Simulation summary

a single gas-phase pair of neutral S and Cd atoms (lowest-energy spin-unrestricted solution found) was studied in scalar-relativistic r2SCAN, where its expectation value of the S² operator with the atoms 0.6 Å apart equals 0.00, its expectation value of the S² operator with the atoms 0.7 Å apart equals 0.00, its expectation value of the S² operator with the atoms 0.8 Å apart equals 0.00, its expectation value of the S² operator with the atoms 0.9 Å apart equals 0.00, its expectation value of the S² operator with the atoms 1 Å apart equals 0.00 and its expectation value of the S² operator with the atoms 1.1 Å apart equals 0.00. Within HSE06 ΔSCF on r2SCAN+rVV10 geometries, an O atom (in Cl2HMoO; bonded to Mo) of reacted MoO2Cl2 (split into Cl2HMoO (with H from the slab, on Ge) and O (on Si)) on Si₀.₅Ge₀.₅(100)-(2×1):H with one H per dimer atom (coverage 0.82 × 10¹⁴ cm⁻²) (remark: its lab check passed, but had no case like this; one random arrangement of the alloy; other products may be lower; less sure, as electrons probably drifted into a level that the hole pulls down) is found to have an E_B(O 1s) (adsorbate-free surface E_vac = 0, calibrated to one experimental line) of 536.08 eV. Within HSE06-D3(BJ)//r2SCAN+rVV10, the reaction SnH4(g) → SnH3* + H* (dissociative adsorption) at neighbouring atoms of two dimers in one row (bare Si and bare Si) on clean Si(001)-2x1 (surface supercell of 2.36 nm²) (remark: not checked against measurements) is found to have an adsorption energy before reaction (negative if bound) of -0.82 eV. A Cl atom (in ClSi; bonded to Si) of reacted Si2Cl6 (split into ClSi (on W), Cl2Si (on W) and 3 × Cl (on W)) on bare W(110) (coverage 0.88 per nm²) was studied in RPBE ΔSCF on r2SCAN+rVV10 geometries (remark: not checked against measurements; other products may be lower), where its Cl 2p3/2 binding energy shift relative to Cl bonded to Si in gas-phase Si₂Cl₆ (work function of the adsorbate-free surface added) equals -2.62 eV. Within DFT (r2SCAN), an O atom (bonded to 3 In and 1 Zn at 1.98 to 2.19 Å) in amorphous In-Ga-Zn oxide (In:Ga:Zn = 2:2:1) (defect-free, quenched sample 7) (remark: such values missed their lab check; a learned potential made the glass) is found to have a ¹⁷O QCC (C_Q) of -2.05 MHz and an EFG tensor asymmetry of 0.45. The band of the antisymmetric C-H stretch of CH3 bonded to Si (6 modes per cell) at the reacting site after the step O-H* + SiMe3(OEt) → O-SiMe3* + EtOH on amorphous SiO2 with 4.1 OH per nm² (1.5 nm² cell) was studied in r2SCAN+rVV10 (remark: such values missed their lab check in r2SCAN+rVV10; one small patch, and a learned potential made the glass; the product may have lower forms), where its harmonic freq. (intensity-weighted avg.) equals 3101 cm^-1, its ν_anh (Morse estimate) equals 2974 cm^-1 and its harmonic frequency with H replaced by D equals 2293 cm^-1. Within one-shot HSE06 on r2SCAN+rVV10 orbitals and geometries, an unsupported (110) slab of rutile TiO₂ (space group P42/mnm) containing 6 cation layers (before adsorption) (remark: not checked against measurements; one-shot gaps come out too wide in this compound; the k-mesh can miss a band edge) is found to have an E_vac − E_CBM(bulk) averaged over both faces of 4.34 eV. Within transition-state theory on r2SCAN+rVV10, MoCl5 adsorbed on a full inhibitor layer of (dimethylamino)dimethyl(octyl)silane (bound by SiMe2(nOct)(NMe2) + H* → SiC10H23* + C2H7N; 2.7 per nm²) on amorphous Al2O3 with 7.2 OH per nm² (1.11 nm² cell) (remark: not checked against measurements; energies may be too low, as the slab itself rearranged; one patch of a glass that a learned potential made; the slab has a lower form; with estimated vibrations) is found to have a log10 of the attempt frequency for molecular desorption in s⁻¹ at 400 °C of 16.5.